With HSE06-D3//r²SCAN+rVV10, we obtain for the H2O/monoclinic HfO2(001) adsorption system, bare surface (undissociated, 0.95 molecules/nm²) (remark: the surface is metastable, as it has a lower form; at best metastable, as a reacted form is lower in r2SCAN+rVV10) an adsorption energy (negative if bound) of -1.51 eV.
Calculations on AlEt3 adsorbed on bare Cu2O(111) (undissociated, 0.81 molecules/nm²) with RPBE-D3//r²SCAN+rVV10 (remark: not checked against measurements; distant slab atoms move, so it may depend on the cell's size; counts from the monomer, though the vapour can be largely dimers; the surface is metastable, as it has a lower form; at best metastable, as a reacted form is lower in r2SCAN+rVV10) yield an adsorption energy (negative if bound) of -2.91 eV.
With HSE06-D3//r²SCAN+rVV10, we obtain for CoCp(CO)2 adsorbed on bare Si0.5Ge0.5(100), with buckled dimers (p(2×2)) (undissociated, 0.82 molecules/nm²) (remark: the same calculation in r2SCAN+rVV10 missed its lab check; partly dissociated, with a bond stretched by over 18%; one random arrangement of the alloy) an adsorption energy (negative if bound) of -1.42 eV.
Calculations on HCHO on clean NiSi(010) (Pnma setting, b the shortest axis) (undissociated, 0.89 molecules/nm²) with rev-vdW-DF2 (remark: not checked against measurements; the thin slab distorts; the surface is metastable, as it has a lower form) yield an adsorption energy (negative if bound) of -2.42 eV.
With optB88-vdW//rev-vdW-DF2, we obtain for TaCl5 adsorbed on N-terminated ε-TaN(10-11) (remark: the same calculation in rev-vdW-DF2 missed its lab check) an adsorption energy (negative if bound) of -4.25 eV and a formation energy (against Ta(s), HCl(g) and H2(g)) of -8.56 eV.
Calculations on HfCl4 adsorbate on the clean (10-10) surface of ruthenium (undissociated, 1.09 molecules/nm²) with rev-vdW-DF2 (remark: the same calculation in r2SCAN+rVV10 missed its lab check) yield an adsorption energy (negative if bound) of -3.96 eV.
Calculations on MoCl5 adsorbed on hydroxylated rutile SnO2(110), with 4.7 terminal OH and 4.7 bridging OH per nm² (undissociated, 0.78 molecules/nm²) with HSE06-D3//r²SCAN+rVV10 (remark: not checked against measurements; depends on the slab's thickness) yield an adsorption energy (negative if bound) of -1.43 eV.
Calculations on Si2H6 adsorbed on 4H-SiC(0001) with monolayer OH termination of the top Si atoms (undissociated, 1.02 molecules/nm²) with RPBE-D3//r²SCAN+rVV10 (remark: not checked against measurements; an idealized termination) yield an adsorption energy (negative if bound) of -0.27 eV.
With r²SCAN+rVV10//rev-vdW-DF2, we obtain for cyclo[CH(CH2CH3)CH2CH2CH2CH2] adsorbed on Al-terminated RuAl(100) (remark: the same calculation in rev-vdW-DF2 missed its lab check) an adsorption energy (negative if bound) of -0.57 eV and a formation energy (against CH4(g) and H2(g)) of 4.70 eV.
With RPA@PBEsol//r²SCAN+rVV10, we obtain for SiMe3(OMe) adsorbed on dried amorphous SiO2, with strained, exposed Si and 1.4 free OH per nm² (coverage 0.69 per nm², intact) (remark: not checked against measurements; one small patch, and a learned potential made the glass; the surface is metastable, as it has a lower form) an adsorption energy (negative if bound) of -1.34 eV.
Calculations on Mo(CO)6 adsorbed on Mo(110), with half a layer of O in threefold hollows (2×1) (coverage 0.89 per nm², intact) with vdW-DF2 (remark: not checked against measurements; at best metastable, as a reacted form is lower in r2SCAN+rVV10) yield an adsorption energy (negative if bound) of 0.26 eV.
Calculations on H2O adsorbed on GaN(0001), with three Cl for every four top Ga atoms (coverage 0.95 per nm², intact) with HSE06-D3//r²SCAN+rVV10 (remark: not checked against measurements; distant slab atoms move, so it may depend on the cell's size; the slab has an unscreened polarization field) yield an adsorption energy (negative if bound) of -1.01 eV.
Calculations on acetone adsorbed on bare RuO2(110) (undissociated, 0.85 molecules/nm²) with r²SCAN+rVV10 (remark: this method missed its lab check; the slab's magnetism is unchecked; the slab's magnetism is probably much exaggerated) yield an adsorption energy (negative if bound) of -1.67 eV.
Calculations on the SiF2 adsorbate on Ir(211) with RPBE//rev-vdW-DF2 (remark: the same calculation in rev-vdW-DF2 missed its lab check) yield an adsorption energy (negative if bound) of -2.88 eV and a formation energy (against HF(g), SiH4(g) and H2(g)) of -3.76 eV.
With RPBE-D3//r²SCAN+rVV10, we obtain for Cl atom adsorbed on the amorphous Ta2O5 surface at 4.7 OH/nm² (at an adsorbate coverage of 0.79 per square nanometre) (remark: not checked against measurements; one small patch, and a learned potential made the glass; the surface is metastable, as it has a lower form) an adsorption energy (negative if bound) of -0.97 eV and an adsorption energy (against half a free Cl2 molecule) of 0.33 eV.
Calculations on BuNH2 adsorbed on bare Cu(111) (undissociated, 1.14 molecules/nm²) with vdW-DF2 (remark: the same calculation in r2SCAN+rVV10 missed its lab check) yield an adsorption energy (negative if bound) of -0.77 eV.
With r²SCAN+rVV10//rev-vdW-DF2, we obtain for SiF4 adsorbate on Si-terminated RhSi(011) with the MnP structure (lattice axes b < a < c) (remark: the same calculation in rev-vdW-DF2 missed its lab check) an adsorption energy (negative if bound) of -0.30 eV and a formation energy (against HF(g), SiH4(g) and H2(g)) of -5.84 eV.
Calculations on Rh(acac)(CO)2 adsorbed on Rh(111) precovered with 5.1 H per nm² (1.57 nm² cell, acac: acetylacetonate) with r²SCAN+rVV10//rev-vdW-DF2 (remark: the same calculation in rev-vdW-DF2 missed its lab check on clean surfaces; the slab's lower magnetic state isn't used) yield an adsorption energy (negative if bound) of -3.82 eV and a change in adsorption energy from the clean surface (positive if weaker) of 0.12 eV.
Calculations on HF on amorphous InGaZnO4 with 6.9 OH/nm² (undissociated, 0.86 molecules/nm²) with rev-vdW-DF2//r²SCAN+rVV10 (remark: not checked against measurements; one small patch, and a learned potential made the glass; the surface is metastable, as it has a lower form; at best metastable, as a reacted form is lower in r2SCAN+rVV10; a bond of the surface opens) yield an adsorption energy (negative if bound) of -0.93 eV.
With ωB97M-V//r²SCAN+rVV10, we obtain for TiF4 adsorbed on a free monolayer of MoS2 (coverage 0.72 per nm², intact) (remark: not checked against measurements) an adsorption energy (negative if bound) of -0.35 eV.
With rev-vdW-DF2//r²SCAN+rVV10, we obtain for Si(100)-(2×1) with one Cl on each dimer atom and adsorbed SiH2 (undissociated, 0.85 molecules/nm²) (remark: not checked against measurements; at best metastable, as a reacted form is lower in r2SCAN+rVV10) an adsorption energy (negative if bound) of -0.91 eV.
Calculations on AlCl3 on a Ge(100)-(2×1) slab whose dimers each hold one OH and one H, with all OH on the same side of the row (undissociated, 0.78 molecules/nm²) with ωB97M-V//r²SCAN+rVV10 (remark: not checked against measurements; counts from the monomer, though the vapour can be largely dimers) yield an adsorption energy (negative if bound) of -2.42 eV.
With rev-vdW-DF2//r²SCAN+rVV10, we obtain for WOCl4 adsorbed on β-Si3N4(0001) with 6.0 NH2 and 6.0 NH per nm² (coverage 0.67 per nm², intact) (remark: not checked against measurements; the gap nearly closes, so it's sensitive to the cell and method) an adsorption energy (negative if bound) of -1.09 eV.
With r²SCAN+rVV10, we obtain for SiF4 adsorbate on the clean (110) surface of tungsten (undissociated, 0.88 molecules/nm²) (remark: this method missed its lab check; partly dissociated, with a bond stretched by over 18%; at best metastable, as a reacted form is lower in r2SCAN+rVV10) an adsorption energy (negative if bound) of -0.92 eV.